compound	space group	system	functional	remark	result
gaseous MoCp(CO)2(NO)	-	-	PBE0-D3(BJ)	-	shortest Mo-C distance (centre to ligand) 1.977 Å; longest Mo-C distance (centre to ligand) 2.385 Å; Mo-N distance (centre to ligand) 1.797 Å; intrinsic atomic orbital charge on the central Mo 0.60 e; Bader charge on the central Mo 1.44 e
He–Hg pair (neutral atoms, isolated)	-	lowest potential curve found, separated-atom asymptote set to zero	scalar-relativistic PBE0	not checked against measurements	interaction energy (0.35 Å apart) 736.0 eV; interaction energy (0.4 Å apart) 520.9 eV; interaction energy (0.45 Å apart) 376.0 eV; interaction energy (0.5 Å apart) 276.4 eV; interaction energy (0.6 Å apart) 157.5 eV; interaction energy (0.7 Å apart) 95.09 eV
SiGe (F-43m) with In on 3.7% of the Ge sites (8.7×10²⁰ cm⁻³)	-	ordered alloy, periodic array of neutral dopants, at the undoped r2SCAN lattice, no spin-orbit coupling	TASK on r2SCAN geometries	the same calculation in HSE06 missed its lab check	calculated change in the band gap on doping (between the host-like band edges) -0.180 eV
w-GaN:B with B at 8.33% of cation sites	-	film orientation (0001), -3% biaxial strain, single quasi-random Ga44B4N48 supercell, mono-domain	LDA	the same calculation in r2SCAN+rVV10 missed its lab check; functionals disagree widely	piezoelectric constant d33,f of a clamped film (along its normal) 0.59 pm/V
clean Co(0001) surface	-	HfCl4 adsorbed, surface cell area 0.84 nm²	RPBE//r2SCAN+rVV10	not checked against measurements	molecular adsorption energy (negative if bound) 0.11 eV
In2O3 in the amorphous phase	-	In atom (bonded to 6 O; 3.56 Å from the defect) at an O vacancy holding two H (charge +2; as one H on metal and a hydroxyl; the missing O was bonded to 4 In; nearest metals In at 1.9 Å, In at 2.2 Å, In at 2.3 Å, In at 2.5 Å and In at 3.7 Å)	r2SCAN	such values missed their lab check, which had only other elements; a learned potential made the glass	quadrupole coupling C_Q of ¹¹⁵In 141 MHz; field-gradient asymmetry η 0.38
MgO	Fm-3m	In migration by the interstitial mechanism, path: the lowest for long-range travel, charge +1	r2SCAN	a rival form or path lies close; not checked against measurements	migration volume (positive if pressure raises the barrier) 3.1 Å³; slope of the migration barrier with tensile biaxial strain in the (001) plane (minimum over orientations) -285 meV/%; slope of the migration barrier with tensile biaxial strain in the (001) plane (maximum over orientations) 75 meV/%; slope of the migration barrier with tensile strain under uniaxial stress along [110] (minimum over orientations) -179 meV/%; slope of the migration barrier with tensile strain under uniaxial stress along [110] (maximum over orientations) 36 meV/%
hexagonal boron nitride	-	point defect P_i	r2SCAN+rVV10	-	Bader charge of the P atom (defect charge +3) 1.91 e; Bader charge of the P atom (defect charge +2) 1.17 e; Bader charge of the P atom (defect charge +1) 0.54 e; Bader charge of the P atom (defect charge 0) 0.12 e; Bader charge of the P atom (defect charge -1) -0.23 e; Bader charge of the P atom (defect charge -2) -0.68 e
B-doped layered hexagonal Al0.67Sc0.33N (4.17% of cation sites, layers held flat)	-	stress-free, Al30Sc16B2N48 SQS supercell, one configuration	r2SCAN+rVV10	not checked against measurements	energy relative to the wurtzite phase 111.5 meV per formula unit
the reaction CNH* → NH* + C* on Mo/Si-terminated tetragonal MoSi2(110)	-	-	RPBE//rev-vdW-DF2	not checked against measurements	reaction energy (each species adsorbed separately) -0.90 eV
clean W(110) vs. a-Si3N4 bearing 4.3 NH2/nm² and 4.3 NH/nm²	-	initial uptake of HfCl4 after the inhibitor (dimethylamino)dimethyl(octyl)silane (100 Pa; a layer with a one-molecule gap in each cell wherever it stays), 10 Pa precursor partial pressure	transition-state theory on r2SCAN+rVV10 (no better than guessing on published processes)	this method missed its lab check on sticking probabilities; first steps on ideal surfaces, not a film's selectivity; one patch of a glass that a learned potential made; the slab has a lower form; this approach missed its lab check on selectivity; uptake on Si3N4 may be too high; uptake on W(110) may be too high	log10 of the uptake rate on W(110) over that on Si3N4 (150 °C) 0.0; log10 of the uptake rate on W(110) over that on Si3N4 (250 °C) 0.0; log10 of the uptake rate on W(110) over that on Si3N4 (350 °C) 0.0
Σ27 (115)[1-10] symmetric tilt grain boundary in fcc Ir	-	-	PBEsol	the same calculation in r2SCAN missed its lab check	grain boundary energy 1.795 J/m²
gas-phase dissociation CH2OMe → OCH3 + CH2	-	parent molecule: methoxymethyl radical	PBE0-D3(BJ)//ωB97X-D3(BJ)	not checked against measurements	bond dissociation energy at 0 K 4.07 eV
near-interface oxygen vacancy in the a-HfO2/a-In2O3 stack with 2 Al substituted for 2 Hf next to the vacancy	-	5.4 angstroms inside the HfO2 (amorphous) from interface 1	HISS	one site in one model; a nearby site is lower; a lower state of another sort isn't counted; a lower structure may be missing; includes a wider rearrangement of the stack; a hybrid's energy for a metal is a doubtful reference; not checked against measurements	passivation reaction energy (negative if exothermic) exchanging atoms with fcc Al and hcp Hf (Fermi level at mid-gap of amorphous In2O3) 5.82 eV
OH-terminated amorphous InGaZnO4 (6.9 OH nm⁻²)	-	surface Ga atom (bonded to 4 O, and to Cl of the adsorbate; 2.0 Å below the adsorbate-free surface's top heavy atom) beside intact adsorbed AlCl3, at a coverage of 0.86/nm²	r2SCAN ΔSCF on r2SCAN+rVV10 geometries	its lab check passed, but had no case like this; one small patch, and a learned potential made the glass; the surface is metastable, as it has a lower form; its calibration, in a metal, may not carry over; a bond of the surface opens	core-level Ga 2p3/2 binding energy (from the vacuum level of the adsorbate-free surface, calibrated to one measured line) 1122.75 eV
aqueous conversion of [Fe(NH3)3(OH)(H2O)2]²⁺ (octahedral, sextet) to [Fe(NH3)3(OH)(H2O)]²⁺ (trigonal bipyramidal, sextet)	-	H₂O(l) used to balance the equation	PBE0-D3(BJ)/SMD//B3LYP-D4 with no outer waters	not checked against measurements	standard Gibbs energy change at 25 °C 11.1 kJ/mol
single C adatom per surface supercell on the Al-terminated (111) face of CsCl-structured NiAl	-	cell cross-section parallel to the surface: 128 Å²	LAK + Boltzmann transport	the same calculation in r2SCAN missed its lab check on pure metals	diffuseness 1 - p of electron scattering (share of drift momentum lost, 0 if specular) 0.844; added resistivity times thickness per surface of a thick film 13.39 μΩ cm nm; diffuse-scattering cross-section per defect 8.4 Å²; rise in resistivity times thickness over the clean surface's, scaled to one defect per nm² 1.33 μΩ cm nm
gaseous WCl5(PMe3)⁻	-	triplet, anion of: pentachloro(trimethylphosphine)tungsten	ωB97X-D3(BJ)	-	Hirshfeld charge on the W atom 0.28 e; least positive Hirshfeld charge on one Cl atom -0.35 e; most positive Hirshfeld charge on one Cl atom -0.26 e; Hirshfeld charge on the trimethylphosphine ligand 0.12 e; Hirshfeld spin population on the W atom 1.50; lowest Hirshfeld spin population on one Cl atom 0.07
reaction Co(O2CH)2(g) → Co(O2CH)(g) + O2CH(g)	-	-	r2SCAN-D4//ωB97X-D3(BJ)	not checked against measurements	bond dissociation energy at 0 K 4.60 eV
gas-phase reaction Zr(nPr)4 → ZrH(nPr)3 + propene	-	-	ωB97M-V	-	magnitude of the transition state's imaginary frequency 209 cm-1; C-H distance in the transition state (breaking bond) 1.927 Å; Zr-C distance in the transition state (breaking bond) 2.502 Å; Zr-H distance in the transition state (forming bond) 1.881 Å
amorphous InGaO_x (In/Ga = 3/1)	-	Ga atom (bonded to 5 O; 3.90 Å from the defect) at an O vacancy (charge +2; the missing O was bonded to 3 In; nearest metals In at 2.3 Å, In at 2.4 Å, In at 2.5 Å, In at 2.8 Å and Ga at 3.7 Å)	r2SCAN	such values missed their lab check; a learned potential made the glass; the sign means little, as η is near 1	quadrupole coupling C_Q of ⁷¹Ga 27.7 MHz; field-gradient asymmetry η 0.97
CHCHC on Mo(110)	-	-	rev-vdW-DF2	-	shortest bond from adsorbate C to surface Mo 2.04 Å; longest C-C bond length within the adsorbate 1.44 Å; longest C-H bond length within the adsorbate 1.11 Å
non-crystalline SiCN hydrogenated to 39 at.% H (cell formula Si36N22C28H54)	-	reaction Si-N + HBr → Si-Br + H-N of one molecule with one Si-N bond, at one 1.77 Å bond picked as typical, with the attacked Si bonded to 3 N and 1 C, and the leaving N to 3 Si at angles of 118° and 122° to the bond, before the molecule comes	r2SCAN+rVV10	the glass is a bond-switching model	Bader charge of the attacked Si 3.03 e; Bader charge of the leaving N -2.31 e
gaseous IrCl(CO)2	-	-	PBE0-D3(BJ)	-	Ir-Cl distance (centre to ligand) 2.210 Å; Ir-C distance (centre to ligand) 1.811 Å; intrinsic atomic orbital charge on the central Ir 0.45 e; Bader charge on the central Ir 0.64 e